formula	case	functional	remark	nearest-neighbor distance from the molecule's Hf to inhibitor C [Å]	height of the precursor Hf atom above the topmost heavy atom of the undisturbed layer [Å]	Bader net charge of the adsorbate [e]
bare W(110) surface	HfCl4 adsorbed on a full inhibitor layer of pyridine (bound by pyridine → C5H4N* + ½ H2; 4.7 per nm²), 1.48 nm² supercell	r2SCAN+rVV10	the inhibitors move aside, over an unknown barrier	2.33	0.9	-0.33
bare Pt(111) surface	HfCl4 adsorbed on a full inhibitor layer of pyridine (bound by pyridine → C5H4N* + ½ H2; 4.2 per nm²), less one molecule per cell,, 1.67 nm² supercell	r2SCAN+rVV10	it binds more strongly between the inhibitors	2.64	1.1	-0.15